First-principles data

formula, symmetry, system, theory, remark, ΔE_f [eV per atom], experimental value
ilmenite NaBiO₃, -, -, AM05, doubtful: it includes the strain energy of another functional's geometry, -1.14, -
W₃MoS₆Se₂, "Cm, no. 8", -, SevenNet-l3i5+D3(BJ) (machine-learned potential), -, -0.88, -
CdHgSe2, P3m1, -, PET-OMAD-S (machine-learned potential), -, -0.38, -
TiIrSi₂, "Pmn2₁, no. 31", -, PET-OMat-S (machine-learned potential), -, -0.60, -
HfTaS₂Te₂, "P2/m, no. 10", "isolated sheet, 1 layer", DFT-LDA, doubtful: it includes the strain energy of another functional's geometry, -0.93, -
TaNb₂WO₈, "P-1, no. 2", -, r²SCAN, -, -2.56, -
Ag₂CdSn, "P2₁/m, no. 11", -, GGA-PBE, -, 0.01, -
Na₃Li₃Cl₄Br₂, "C2/m, no. 12", -, DFT-LDA, -, -2.00, -
Ge2SnN4, R3m, -, r²SCAN, doubtful: it includes the strain energy of another functional's geometry, 0.06, -
SnPtSe₄, "C2/m, no. 12", -, optB88-vdW, doubtful: it includes the strain energy of another functional's geometry, -0.36, -
LaY2TaO7, Cmcm, -, r²SCAN, -, -3.77, -
Bi2InSbTe3Se3, Cm, "sheet, 1 layer", DFT-LDA, doubtful: it includes the strain energy of another functional's geometry, -0.20, -
YMn6Sn5Ge, P-6m2, -, GGA-PBEsol, doubtful: it includes the strain energy of another functional's geometry, -0.18, -
cubic Ti₂C, -, -, GGA-PBEsol, doubtful: it includes the strain energy of another functional's geometry, -0.71, -
NbN, "I4₁md, no. 109", -, PET-OMat-S (machine-learned potential), -, -1.09, NbN (phase not stated): formation enthalpy -1.28 eV/atom (298 K)
Ga₂TeSe, "P-3m1, no. 164", -, PBE+D3(BJ), -, -0.40, -
B₃C₆P₂N, "P1, no. 1", -, GGA-PBE, doubtful: it includes the strain energy of another functional's geometry, 0.14, -
YInAlGaO₆, "R3, no. 146", -, MACE-MPA-0 (machine-learned potential), -, -2.59, -
MoW₂O₉, "Cmmm, no. 65", -, r²SCAN, -, -2.16, -
SnSeO₄, "Pnma, no. 62", -, BLYP, doubtful: it includes the strain energy of another functional's geometry, -0.47, -
GaAl3O6, R3, -, RPBE, doubtful: it includes the strain energy of another functional's geometry, -2.44, -
HfPtSSe₃, "Pm, no. 6", -, PBE+D3(BJ), -, -0.84, -
Cs2ZrI6, Fm-3m, -, PET-OMat-S (machine-learned potential), -, -1.41, -
hexagonal WN, "P-6m2, no. 187", -, GGA-PBEsol, -, -0.29, "formation enthalpy -24.5 kJ/mol, or -0.127 eV/atom (δ, WC-type, 298 K)"
MgAl₂Si₂, "P-3m1, no. 164", -, GGA-PBEsol, -, -0.01, -
rock-salt LaS, -, -, GGA-PBEsol, -, -2.25, "formation enthalpy -456 kJ/mol, or -2.363 eV/atom (298 K)"
NaLi₂Rh₃O₆, "C2/m, no. 12", -, SevenNet-l3i5 (machine-learned potential), -, -1.17, -
AgInW₂O₈, "P2/c, no. 13", -, SCAN, doubtful: it includes the strain energy of another functional's geometry, -1.97, -
Ge₂SSe, "Pmn2₁, no. 31", -, DFT-LDA, doubtful: it includes the strain energy of another functional's geometry, -0.28, -
MoN, "P6₃/mmc, no. 194", -, r²SCAN, doubtful: it includes the strain energy of another functional's geometry, -0.50, MoN (phase not stated): formation enthalpy -17 kcal/mol
VPt₂Se₆, "C2/m, no. 12", -, PBE+D3(BJ), doubtful: the cell's symmetry or starting geometry may have kept it from a lower structure, -0.41, -
SrMg₂Bi₂, "P-3m1, no. 164", -, GGA-PBE, -, -0.60, -